When the reaction Co(EtCp)* + O* → Co* + cyclo[C(CH2CH3)(O)CHCHCHCH]* on Co(0001) is calculated with rev-vdW-DF2 (remark: a lower path, on which other bonds change too, may exist), the Co–C distance in the transition state, breaking bond is 4.86 Å, the d_TS(C-O), forming bond is 1.91 Å, the ν‡ (magnitude of the imaginary frequency, fixed slab) is 378 cm⁻¹, the net charge on the adsorbate at the saddle point (Bader partitioning) is -1.17 e and the change in forward activation energy on including zero-point energy is -0.09 eV.